DFT results

The etch step (*Ge)2(*GeH)Ge(CH3) + HCl(g) → (*Ge)2GeCl(CH3) + *GeH2 (HCl breaking the Ge-Ge dimer bond) on Ge(100)-(2×1), with one H on each dimer atom (1.28 nm² cell) was studied in r²SCAN+rVV10, where its dipole change Δμ per cell along the outward surface normal (TS minus starting surface) equals -0.48 e Å, its q_Hirshfeld(reacting Cl, TS) equals -0.28 e, its q_Hirshfeld(reacting H, TS) equals -0.04 e and its shift in the cell's outward dipole moment in the adsorbed-product state, referenced to the surface before the step equals -0.15 e Å. The reaction SiH(NMe2)3 → SiH(NMe2)2* + NMe2* (dissociative adsorption) on clean α-quartz SiO2(0001) terminated with Si–O–Si bridges (1.44 nm² cell) was studied in r²SCAN+rVV10, where its outward dipole change Δμ per cell (TS − initial surface) equals 0.58 e Å. Within r²SCAN+rVV10, a neutral As atom on Si's site in clean Si(001)-2×1, strained by +1.5% in its plane (2.44 nm² cell) (remark: a carrier lies partly on the slab's underside; the reference's carrier lies at the surface, so it depends on that one's depth) is found to have a change in the cell's outward dipole (with As in the sixth atomic layer, from the slab with As in the ninth atomic layer) of 0.30 e Å. The etch step (*Si)(*SiH)Si(OH)2 + H2O(g) → (*Si)Si(OH)3 + *SiH2 (H2O breaking the Si-Si chain bond; once the site has reacted with 1 H2O) on Si(110), with one H on each top Si atom (1.25 nm² cell) was studied in r²SCAN+rVV10, where its dipole change Δμ per cell along the outward surface normal (TS minus starting surface) equals 0.06 e Å, its q_Hirshfeld(reacting O, TS) equals -0.17 e, its q_Hirshfeld(reacting H, TS) equals 0.05 e and its shift in the cell's outward dipole moment in the adsorbed-product state, referenced to the surface before the step equals 0.13 e Å. Within r²SCAN+rVV10, the etch step (*N)2(*NH)SiH + H2O(g) → (*N)2SiH(OH)···*NH2 (H2O adding across the Si-N back bond (to *NH)) on β-Si3N4(0001) at 6.0 Si-H/nm² plus 6.0 NH/nm² (1.50 nm² cell) is found to have a shift in the cell's outward dipole moment in the adsorbed-product state, referenced to the surface before the step of -0.06 e Å. Within r²SCAN+rVV10, the etch step *Ga + *OH + HF(g) + HF(g) → *Ga-F + HF(g) + H2O(g) (HF turning OH into H2O, with a second HF as the proton's relay) on hydroxylated β-Ga2O3(010), with 5.8 terminal OH and 5.8 bridging OH per nm² (1.37 nm² cell) is found to have an outward dipole difference per cell, μ_final − μ_initial, between the surfaces after and before the step, with any gaseous product desorbed of -0.15 e Å.